Computed values

DFT (LDA) run on wurtzite-structure ZnO containing 4.17 at.% sodium and 4.17 at.% indium relative to total cations, stress-free, one quasi-random Zn44Na2In2O48 cell, uniform polarization reversal through the layered hexagonal structure (remark: the same calculation in r2SCAN+rVV10 missed its lab check; real films switch at far lower fields) finished: forward-switching intrinsic Ec, from the steepest gradient of the energy–polarization path = 16.3 MV/cm, intrinsic Ec from the steepest slope of the path (backward) = 15.8 MV/cm
DFT (LDA) run on wurtzite-structure AlN containing 8.33 at.% magnesium and 8.33 at.% silicon relative to total cations, (0001) film at -1% biaxial strain, one quasi-random Al40Mg4Si4N48 cell, uniform polarization reversal through the layered hexagonal structure (remark: the same calculation in r2SCAN+rVV10 missed its lab check; real films switch at far lower fields) finished: forward-switching intrinsic Ec, from the steepest gradient of the energy–polarization path = 41.4 MV/cm, intrinsic Ec from the steepest slope of the path (backward) = 41.1 MV/cm
DFT-PBEsol run on Pca2₁ HfO2 with 6.25% Al on cation sites and 3.12% H on anion sites, stress-free, one quasi-random Hf30Al2O62H2 cell, uniform polarization reversal with the polar and spacer layers swapping roles (remark: the same calculation in r2SCAN+rVV10 missed its lab check; another path to the same state is lower; real films switch at far lower fields) finished: forward-switching intrinsic Ec, from the steepest gradient of the energy–polarization path = 16.7 MV/cm, intrinsic Ec from the steepest slope of the path (backward) = 11.8 MV/cm
DFT-PBEsol run on Hf0.5Zr0.5O2:(Sr,W) in the polar Pca2₁ phase, on 3.12% and 3.12% of cation sites respectively, stress-free, one quasi-random Hf15Zr15SrWO64 cell, uniform polarization reversal through the tetragonal structure (remark: the same calculation in r2SCAN+rVV10 missed its lab check; probably an upper bound; real films switch at far lower fields) finished: forward-switching intrinsic Ec, from the steepest gradient of the energy–polarization path = 10.6 MV/cm, intrinsic Ec from the steepest slope of the path (backward) = 10.2 MV/cm